We ran r2SCAN on the (001) surface of CuHg2InSe4 (space group I-42m) and found that its ionisation energy is 4.99 eV.